Computed values

- Ti3Te4 in C2/m, #12, dilute Si solute: r²SCAN+rVV10 (remark: it replaces Te) E_sol at the solubility limit 1.57 eV, ΔV on adding the solute -10.6 Å³ per solute atom